First-principles data

| Compound | Symmetry | Method | Result |
|---|---|---|---|
| La₆N₅S | C2/m, No. 12 | DFT (r2SCAN) | NN La–N separation 2.51 Å; NN La–S separation 2.87 Å |
| Pa₂CrO₇ | R3̄m, No. 166 | DFT (r2SCAN) | NN Cr–O separation 1.93 Å; NN Pa–O separation 2.09 Å |
| Au₃La | P6₃/mmc, No. 194 | DFT (r2SCAN) | nearest-neighbour Au–Au distance 2.92 Å; NN La–Au separation 3.16 Å |
| C17H14ClN3O4 | C2/c | r²SCAN+rVV10 | NN H–N separation 1.04 Å; NN C–H separation 1.08 Å; NN C–N separation 1.32 Å; nearest-neighbour C–C distance 1.36 Å; NN O–Cl separation 1.45 Å |